{"formula": "monoclinic Sn4BiAsP", "sg": "P21/m", "xc": "BEEF-vdW", "remark": "doubtful: it includes the strain energy of another functional's geometry", "excess enthalpy over a mechanical mixture of R-3m Sn4BiP2 and R-3m Sn4BiAs2 [meV/atom]": 1.714}